Computed values

The Hᵢ–In_{Sn} center in rutile SnO₂ (charge +1, spin 1/2, about C1 symmetry, nucleus: Sn with 6 O at 2.04 to 2.09 Å, 4.91 Å from the atom with the most spin) was studied in HSE (remark: the isotropic part lacks core polarization), where its ¹¹⁹Sn isotropic hyperfine parameter equals 13.5 MHz and its anisotropic part (A∥ − a)/2 of the ¹¹⁹Sn hyperfine interaction equals -0.68 MHz.